Simulation summary

formula & case & method & mean anion displacement relative to the cations [Å] & path-averaged Z* per anion [e] \\
\hline
polar orthorhombic ZrO$_{2}$ with Ti substituting for 12.5% of the cations & (001) epitaxial film, biaxial strain of +2%, alloy modelled by one Zr$_{28}$Ti$_{4}$O$_{64}$ SQS, spatially uniform switching where the spacer layers turn polar and the polar layers turn into spacers & r2SCAN+rVV10 & 0.391 & -1.87 \\